Compound	Space group	System	Functional	Remark	Result
monoclinic ZrO2	P21/c	F on O's site next to Mg on Zr's site, charge 0, spin 1/2, on the O site with 3 Zr at a mean 2.09 Å, about C1 symmetry, nucleus: O with 3 Zr at 2.03 to 2.18 Å, 2.91 Å from the atom with the most spin	HSE06	this charge is never the stable one	principal ¹⁷O hyperfine value (smallest in size) 0.29 MHz; principal ¹⁷O hyperfine value (middle in size) 0.64 MHz; principal ¹⁷O hyperfine value (largest in size) -13.6 MHz; core-polarization part of the isotropic ¹⁷O hyperfine coupling 3.84 MHz
Ge–Si bond cleavage in Ge(OH)3-SiH3 (a cluster model of SiGe) by HF in aqueous solution	-	3 further explicit waters, etchant at 1 mol/L, associative path	r2SCAN-D4/SMD//B3LYP-D4	this method missed its lab check	Gibbs energy of the reactant complex relative to the separated reactants (25 °C) 10.9 kJ/mol
C_P-doped InAlP2 (P-4m2) at 3.12% site fraction, 6.8×10²⁰ C/cm³	-	ordered alloy, periodic array of neutral dopants, at the undoped r2SCAN lattice, no spin-orbit coupling	r2SCAN	the same calculation in HSE06 missed its lab check	optical effective mass along c (undoped host with as many holes in rigid bands) 0.747 m_e; optical effective mass perpendicular to c (undoped host with as many holes in rigid bands) 0.625 m_e
low quartz (SiO2)	-	complex formed by substitutional Hf on the Si site and substitutional Hf on the Si site, charge -1, spin 1/2, about C1 symmetry, nucleus: Hf with 4 O at 1.93 to 1.96 Å, part of the defect, 3.04 Å from the atom with the most spin	r2SCAN on HSE06 geometries	-	net spin on the atom (in its Voronoi cell) 0.242 electrons
bare anatase TiO2(001)	-	recoil ejection of O from the surface, kick along the outward normal to the O atom, which has 2 O-Ti bonds to the surface and lies 0.01 Å below the highest atom, 1.28 nm² cell at 0 K	r2SCAN molecular dynamics	not checked against measurements	threshold recoil energy 9.92 eV; ratio of the threshold recoil energy to the frozen-atom removal energy 1.14
gaseous Ir(hfac)(C2H4)2	-	name: bis(ethylene)(hexafluoroacetylacetonato)iridium	G0W0@ωB97X-D3(BJ)//ωB97X-D3(BJ)	not checked against measurements	binding energy of occupied level 25 (counted from the highest, with levels of like energy grouped) 17.2 eV; binding energy of occupied level 26 (counted from the highest, with levels of like energy grouped) 17.7 eV; binding energy of occupied level 27 (counted from the highest, with levels of like energy grouped) 18.7 eV; binding energy of occupied level 28 (counted from the highest, with levels of like energy grouped) 18.7 eV; binding energy of occupied level 29 (counted from the highest, with levels of like energy grouped) 19.4 eV; binding energy of occupied level 30 (counted from the highest, with levels of like energy grouped) 19.8 eV
amorphous InGaZnO4 (cooled at 3 K/ps)	-	O atom (of those within 4 Å) whose 1s level changes most at an O vacancy (charge +2)	r2SCAN with a full core hole	such values missed their lab check; a learned potential made the glass; some sites aren't minima in HSE06; some sites include a lasting rearrangement of the glass	onset of the O K-edge absorption (where the cross-section reaches 0.25 Mb, with 1 eV broadening, calibrated to ZnO's measured peak, mean over the 3 sites where it's bonded to 3 In) 530.70 eV; onset of the O K-edge absorption (where the cross-section reaches 0.25 Mb, with 1 eV broadening, calibrated to ZnO's measured peak, mean over the 3 sites where it's bonded to 1 In, 2 Ga and 1 Zn) 532.32 eV; onset of the O K-edge absorption (where the cross-section reaches 0.25 Mb, with 1 eV broadening, calibrated to ZnO's measured peak, mean over the 4 sites where it's bonded to 1 In, 1 Ga and 1 Zn) 531.80 eV; onset of the O K-edge absorption (where the cross-section reaches 0.25 Mb, with 1 eV broadening, calibrated to ZnO's measured peak, mean over the 4 sites where it's bonded to 1 In, 1 Ga and 2 Zn) 532.07 eV; centroid of the O K-edge absorption (over 528 to 548 eV, with 1 eV broadening, calibrated to ZnO's measured peak, mean over 38 sites) 538.49 eV; centroid of the O K-edge absorption (over 528 to 548 eV, with 1 eV broadening, calibrated to ZnO's measured peak, lowest of 38 sites) 537.81 eV
zinc oxide ZnO	-	complex formed by substitutional In on the Zn site and substitutional Li on the Zn site, charge 0, atom: O with 2 Zn at 1.96 Å, 1 Li at 2.00 Å and 1 In at 2.02 Å, 2.0 Å from the defect	r2SCAN	-	Bader charge of O (ground state) -1.27 e; change in the Bader charge of O (from the perfect crystal) 0.00 e
an O vacancy with added 2 F near the interface of amorphous ZrO2 on amorphous SiO2	-	1.2 Å into the amorphous ZrO2 from interface 1	HISS	one site in one model; not checked against measurements	binding energy (positive if bound) relative to 2 free F atoms (charge 0 before and after) 12.11 eV; binding energy (positive if bound) relative to 2 free F atoms (Fermi level at the CBM of amorphous ZrO2) 12.11 eV
a-HfO2 with F coverage of 6.7 nm⁻²	-	F atom (bonded to B) of intact adsorbed BF3, coverage 0.84 per nm²	PBEsol ΔSCF on r2SCAN+rVV10 geometries	not checked against measurements; one small patch, and a learned potential made the glass; the surface is metastable, as it has a lower form	core-level F 1s binding-energy shift (relative to F bonded to B in gaseous BF3) -3.01 eV
amorphous oxide of In and Zn in the atomic ratio 1:2	-	O atom (bonded to 2 In and 2 Zn; 2.77 Å from the defect) at an O vacancy with two H 4.3 Å away (charge 0; as two H on metals; the missing O was bonded to 4 In; the metals nearest to the vacant site are In at 2.2 Å, In at 2.7 Å, In at 2.7 Å, In at 2.9 Å and Zn at 3.0 Å)	r2SCAN	not checked against measurements; a learned potential made the glass; includes a lasting rearrangement of the glass; with the core hole its sign may differ	initial-state O 1s binding-energy shift (relative to its element's mean in the defect-free film) 0.16 eV; initial-state O 1s binding-energy shift (relative to the same atom without the defect) 0.05 eV
elementary step NH3* → NH2* + H* on the Al/Cu-terminated η2-CuAl(001) surface, with cell axes ordered b < c < a	-	-	rev-vdW-DF2	this method missed its lab check	activation barrier from the adsorbed reactant 0.95 eV; energy of the transition state relative to the gas-phase reactant -0.17 eV
gaseous GeMe2I	-	name: iododimethylgermanium	G0W0@ωB97X-D3(BJ)//ωB97X-D3(BJ)	not checked against measurements	binding energy of occupied level 7 (counted from the highest, with levels of like energy grouped) 11.2 eV; binding energy of occupied level 8 (counted from the highest, with levels of like energy grouped) 11.5 eV; binding energy of occupied level 9 (counted from the highest, with levels of like energy grouped) 14.4 eV; binding energy of occupied level 10 (counted from the highest, with levels of like energy grouped) 14.8 eV; binding energy of occupied level 11 (counted from the highest, with levels of like energy grouped) 15.7 eV; binding energy of occupied level 12 (counted from the highest, with levels of like energy grouped) 16.4 eV
amorphous oxide of In and Zn in the atomic ratio 5:1	-	O atom (bonded to 3 In and 1 Zn at 2.06 to 2.25 Å), defect-free, quenched sample 5	HSE06 on r2SCAN geometries	such values missed their lab check; a learned potential made the glass	quadrupole coupling C_Q of ¹⁷O -3.85 MHz
first transition state of HF2⁻-induced aqueous scission of the Si-Si bond in SiH(SiH3)2-SiH3, a silicon cluster model	-	no further explicit waters, etchant at 1 mol/L, direct path with no adduct; at this point: Si-F forms and Si-Si breaks	B3LYP-D4/C-PCM	-	Si-Si distance (bond to the leaving group) 2.831 Å; magnitude of the imaginary frequency 97 cm-1; Si-F distance (forming bond) 1.736 Å; angle between the forming bond and the bond to the leaving group 177 degrees
a-In–Ga–Zn–O with cation ratio In:Ga:Zn = 4:1:1	-	In atom (bonded to 5 O; to 4 O without the defect; 3.33 Å from the defect) at an O vacancy (charge +2; the missing O was bonded to 4 In; nearest metals In at 2.0 Å, In at 2.3 Å, In at 2.5 Å, In at 2.6 Å and In at 3.1 Å)	LAK on r2SCAN geometries	such values missed their lab check, which had only other elements; a learned potential made the glass; includes a lasting rearrangement of the glass	quadrupole coupling C_Q of ¹¹⁵In -168 MHz